Simulation summary

We ran r2SCAN+U+rVV10 and HSE06 on CdCl2-type NiCl<sub>2</sub> and found that its static relative permittivity is 5.